{"compound": "rocksalt SrTe", "system": "biaxially strained by -1.6% in the (001) plane", "method": "r²SCAN", "remark": "doubtful", "CBM effective mass [m0]": 0.35}
{"compound": "cubic BaZrO3", "space_group": "Pm-3m", "system": "-3% biaxial strain in the (001) plane", "method": "AM05", "CBM effective mass [m0]": 0.46}
{"compound": "6H-SiC", "system": "biaxially strained by -1% in the (0001) plane", "method": "GGA-PBEsol", "CBM effective mass [m0]": 0.62, "measured": "unstrained SiC (6H, P63mc): electron mass = 0.61 m_e"}
{"compound": "AlGaAs2", "space_group": "P3m1, #156", "method": "MS2", "CBM effective mass [m0]": 0.09}
{"compound": "Li2CdSiSe4", "space_group": "I-4", "system": "+2.4% biaxial strain in the (001) plane", "method": "GGA-PBE", "CBM effective mass [m0]": 0.26}
{"compound": "CuInO2", "space_group": "R-3m, #166", "system": "lattice parameters set to CuRhO2 values", "method": "r²SCAN", "CBM effective mass [m0]": 0.52}
{"compound": "LaAlO3", "space_group": "P3m1, #156", "method": "GGA-PBEsol", "CBM effective mass [m0]": 0.38}
{"compound": "rhombohedral BaTiO3", "system": "biaxially strained by +2% in the (0001) plane", "method": "AM05", "CBM effective mass [m0]": 2.04, "measured": "unstrained BaTiO3 (phase not stated): electron mass = 10 m_e (smallest effective mass, slightly oxygen-deficient)"}
{"compound": "AlIn2GaN4", "space_group": "Cm", "system": "+2.25% shear strain between [010] and [100]", "method": "GGA-PBE", "CBM effective mass [m0]": 0.10}
{"compound": "Ag2MnGeS4", "space_group": "I-42m, #121", "method": "GGA-PBEsol", "remark": "not the ground state", "CBM effective mass [m0]": 0.14}
{"compound": "K4MnPtF12", "space_group": "R-3m, #166", "method": "r²SCAN", "CBM effective mass [m0]": 4.44}
{"compound": "WMoS3Se", "space_group": "P3m1, #156", "method": "PBE+D3(BJ)", "CBM effective mass [m0]": 0.53}
{"compound": "Ge2SiN4", "space_group": "Pm", "system": "+1% uniaxial strain along [010]", "method": "DFT-LDA", "CBM effective mass [m0]": 0.35}
{"compound": "Mg2ZnO3", "space_group": "C2/m, #12", "system": "biaxially strained by +1.5% in the (001) plane", "method": "GGA-PBE", "CBM effective mass [m0]": 0.28}
{"compound": "Al5P2As3", "space_group": "Imm2", "system": "on the lattice of Ga5P2As3", "method": "r²SCAN", "remark": "doubtful", "CBM effective mass [m0]": 0.32}
{"compound": "In8TeSeS6", "space_group": "Cm", "system": "-1.5% biaxial strain in the (010) plane, other dimensions held", "method": "r²SCAN", "CBM effective mass [m0]": 0.36}